Relaxed structures from a DFT study of RhAl (Pm-3m); in tension along [111]

They can include metastable forms, forms that only their symmetry keeps from distorting, and reference structures, such as a clean host or a free molecule. Many lattices were held, and may come from another functional.

The crystal (RhAl), relaxed in r2SCAN with its tensile strain held at 1% and its other strains free:
{"group": "R-3m", "cell": {"a": 4.199, "c": 5.207}, "sites": [["Al", "3b", 0, 0, 0.5], ["Rh", "3a", 0, 0, 0]]}

The crystal (RhAl), relaxed in r2SCAN with its tensile strain held at 2.5% and its other strains free:
{"group": "R-3m", "cell": {"a": 4.182, "c": 5.284}, "sites": [["Al", "3b", 0, 0, 0.5], ["Rh", "3a", 0, 0, 0]]}

The crystal (RhAl), relaxed in r2SCAN with its tensile strain held at 5% and its other strains free:
{"group": "R-3m", "cell": {"a": 4.156, "c": 5.413}, "sites": [["Al", "3b", 0, 0, 0.5], ["Rh", "3a", 0, 0, 0]]}

The crystal (RhAl), relaxed in r2SCAN with its tensile strain held at 7.5% and its other strains free:
{"group": "R-3m", "cell": {"a": 4.13, "c": 5.542}, "sites": [["Al", "3b", 0, 0, 0.5], ["Rh", "3a", 0, 0, 0]]}

The crystal (RhAl), relaxed in r2SCAN with its tensile strain held at 10% and its other strains free:
{"group": "R-3m", "cell": {"a": 4.105, "c": 5.671}, "sites": [["Al", "3b", 0, 0, 0.5], ["Rh", "3a", 0, 0, 0]]}

The crystal (RhAl), relaxed in r2SCAN with its tensile strain held at 12.5% and its other strains free:
{"group": "R-3m", "cell": {"a": 4.08, "c": 5.8}, "sites": [["Al", "3b", 0, 0, 0.5], ["Rh", "3a", 0, 0, 0]]}

The crystal (RhAl), relaxed in r2SCAN with its tensile strain held at 15% and its other strains free:
{"group": "R-3m", "cell": {"a": 4.056, "c": 5.929}, "sites": [["Al", "3b", 0, 0, 0.5], ["Rh", "3a", 0, 0, 0]]}

The crystal (RhAl), relaxed in r2SCAN with its tensile strain held at 17.5% and its other strains free:
{"group": "R-3m", "cell": {"a": 4.032, "c": 6.058}, "sites": [["Al", "3b", 0, 0, 0.5], ["Rh", "3a", 0, 0, 0]]}

The crystal (RhAl), relaxed in r2SCAN with its tensile strain held at 20% and its other strains free:
{"group": "R-3m", "cell": {"a": 4.008, "c": 6.186}, "sites": [["Al", "3b", 0, 0, 0.5], ["Rh", "3a", 0, 0, 0]]}

The crystal (RhAl), relaxed in r2SCAN with its tensile strain held at 25% and its other strains free:
{"group": "R-3m", "cell": {"a": 3.963, "c": 6.444}, "sites": [["Al", "3b", 0, 0, 0.5], ["Rh", "3a", 0, 0, 0]]}

The crystal (RhAl), relaxed in r2SCAN with its tensile strain held at 27.5% and its other strains free:
{"group": "R-3m", "cell": {"a": 3.941, "c": 6.573}, "sites": [["Al", "3b", 0, 0, 0.5], ["Rh", "3a", 0, 0, 0]]}

The crystal (RhAl), relaxed in r2SCAN with its tensile strain held at 30% and its other strains free:
{"group": "R-3m", "cell": {"a": 3.919, "c": 6.702}, "sites": [["Al", "3b", 0, 0, 0.5], ["Rh", "3a", 0, 0, 0]]}

The crystal (RhAl), relaxed in r2SCAN with its tensile strain held at 22.5% and its other strains free:
{"group": "R-3m", "cell": {"a": 3.986, "c": 6.315}, "sites": [["Al", "3b", 0, 0, 0.5], ["Rh", "3a", 0, 0, 0]]}

The crystal (RhAl), relaxed in PBEsol with its tensile strain held at 1% and its other strains free:
{"group": "R-3m", "cell": {"a": 4.193, "c": 5.2}, "sites": [["Al", "3b", 0, 0, 0.5], ["Rh", "3a", 0, 0, 0]]}

The crystal (RhAl), relaxed in PBEsol with its tensile strain held at 2.5% and its other strains free:
{"group": "R-3m", "cell": {"a": 4.177, "c": 5.278}, "sites": [["Al", "3b", 0, 0, 0.5], ["Rh", "3a", 0, 0, 0]]}

The crystal (RhAl), relaxed in PBEsol with its tensile strain held at 5% and its other strains free:
{"group": "R-3m", "cell": {"a": 4.15, "c": 5.406}, "sites": [["Al", "3b", 0, 0, 0.5], ["Rh", "3a", 0, 0, 0]]}

The crystal (RhAl), relaxed in PBEsol with its tensile strain held at 7.5% and its other strains free:
{"group": "R-3m", "cell": {"a": 4.124, "c": 5.535}, "sites": [["Al", "3b", 0, 0, 0.5], ["Rh", "3a", 0, 0, 0]]}

The crystal (RhAl), relaxed in PBEsol with its tensile strain held at 10% and its other strains free:
{"group": "R-3m", "cell": {"a": 4.099, "c": 5.664}, "sites": [["Al", "3b", 0, 0, 0.5], ["Rh", "3a", 0, 0, 0]]}

The crystal (RhAl), relaxed in PBEsol with its tensile strain held at 12.5% and its other strains free:
{"group": "R-3m", "cell": {"a": 4.074, "c": 5.792}, "sites": [["Al", "3b", 0, 0, 0.5], ["Rh", "3a", 0, 0, 0]]}

The crystal (RhAl), relaxed in PBEsol with its tensile strain held at 15% and its other strains free:
{"group": "R-3m", "cell": {"a": 4.05, "c": 5.921}, "sites": [["Al", "3b", 0, 0, 0.5], ["Rh", "3a", 0, 0, 0]]}

The crystal (RhAl), relaxed in PBEsol with its tensile strain held at 17.5% and its other strains free:
{"group": "R-3m", "cell": {"a": 4.026, "c": 6.05}, "sites": [["Al", "3b", 0, 0, 0.5], ["Rh", "3a", 0, 0, 0]]}

The crystal (RhAl), relaxed in PBEsol with its tensile strain held at 20% and its other strains free:
{"group": "R-3m", "cell": {"a": 4.002, "c": 6.179}, "sites": [["Al", "3b", 0, 0, 0.5], ["Rh", "3a", 0, 0, 0]]}

The crystal (RhAl), relaxed in PBEsol with its tensile strain held at 22.5% and its other strains free:
{"group": "R-3m", "cell": {"a": 3.98, "c": 6.307}, "sites": [["Al", "3b", 0, 0, 0.5], ["Rh", "3a", 0, 0, 0]]}

The crystal (RhAl), relaxed in PBEsol with its tensile strain held at 27.5% and its other strains free:
{"group": "R-3m", "cell": {"a": 3.936, "c": 6.565}, "sites": [["Al", "3b", 0, 0, 0.5], ["Rh", "3a", 0, 0, 0]]}

The crystal (RhAl), relaxed in PBEsol with its tensile strain held at 30% and its other strains free:
{"group": "R-3m", "cell": {"a": 3.914, "c": 6.694}, "sites": [["Al", "3b", 0, 0, 0.5], ["Rh", "3a", 0, 0, 0]]}

The crystal (RhAl), relaxed in PBEsol with its tensile strain held at 25% and its other strains free:
{"group": "R-3m", "cell": {"a": 3.958, "c": 6.436}, "sites": [["Al", "3b", 0, 0, 0.5], ["Rh", "3a", 0, 0, 0]]}

The crystal (RhAl), relaxed in RPBE with its tensile strain held at 1% and its other strains free:
{"group": "R-3m", "cell": {"a": 4.258, "c": 5.281}, "sites": [["Al", "3b", 0, 0, 0.5], ["Rh", "3a", 0, 0, 0]]}

The crystal (RhAl), relaxed in RPBE with its tensile strain held at 2.5% and its other strains free:
{"group": "R-3m", "cell": {"a": 4.241, "c": 5.36}, "sites": [["Al", "3b", 0, 0, 0.5], ["Rh", "3a", 0, 0, 0]]}

The crystal (RhAl), relaxed in RPBE with its tensile strain held at 5% and its other strains free:
{"group": "R-3m", "cell": {"a": 4.214, "c": 5.49}, "sites": [["Al", "3b", 0, 0, 0.5], ["Rh", "3a", 0, 0, 0]]}

The crystal (RhAl), relaxed in RPBE with its tensile strain held at 7.5% and its other strains free:
{"group": "R-3m", "cell": {"a": 4.188, "c": 5.621}, "sites": [["Al", "3b", 0, 0, 0.5], ["Rh", "3a", 0, 0, 0]]}

The crystal (RhAl), relaxed in RPBE with its tensile strain held at 10% and its other strains free:
{"group": "R-3m", "cell": {"a": 4.163, "c": 5.752}, "sites": [["Al", "3b", 0, 0, 0.5], ["Rh", "3a", 0, 0, 0]]}

The crystal (RhAl), relaxed in RPBE with its tensile strain held at 12.5% and its other strains free:
{"group": "R-3m", "cell": {"a": 4.138, "c": 5.882}, "sites": [["Al", "3b", 0, 0, 0.5], ["Rh", "3a", 0, 0, 0]]}

The crystal (RhAl), relaxed in RPBE with its tensile strain held at 15% and its other strains free:
{"group": "R-3m", "cell": {"a": 4.113, "c": 6.013}, "sites": [["Al", "3b", 0, 0, 0.5], ["Rh", "3a", 0, 0, 0]]}

The crystal (RhAl), relaxed in RPBE with its tensile strain held at 17.5% and its other strains free:
{"group": "R-3m", "cell": {"a": 4.088, "c": 6.144}, "sites": [["Al", "3b", 0, 0, 0.5], ["Rh", "3a", 0, 0, 0]]}

The crystal (RhAl), relaxed in RPBE with its tensile strain held at 20% and its other strains free:
{"group": "R-3m", "cell": {"a": 4.065, "c": 6.275}, "sites": [["Al", "3b", 0, 0, 0.5], ["Rh", "3a", 0, 0, 0]]}

The crystal (RhAl), relaxed in RPBE with its tensile strain held at 27.5% and its other strains free:
{"group": "R-3m", "cell": {"a": 3.999, "c": 6.667}, "sites": [["Al", "3b", 0, 0, 0.5], ["Rh", "3a", 0, 0, 0]]}

The crystal (RhAl), relaxed in RPBE with its tensile strain held at 30% and its other strains free:
{"group": "R-3m", "cell": {"a": 3.977, "c": 6.798}, "sites": [["Al", "3b", 0, 0, 0.5], ["Rh", "3a", 0, 0, 0]]}

The crystal (RhAl), relaxed in RPBE with its tensile strain held at 22.5% and its other strains free:
{"group": "R-3m", "cell": {"a": 4.043, "c": 6.405}, "sites": [["Al", "3b", 0, 0, 0.5], ["Rh", "3a", 0, 0, 0]]}

The crystal (RhAl), relaxed in RPBE with its tensile strain held at 25% and its other strains free:
{"group": "R-3m", "cell": {"a": 4.021, "c": 6.536}, "sites": [["Al", "3b", 0, 0, 0.5], ["Rh", "3a", 0, 0, 0]]}
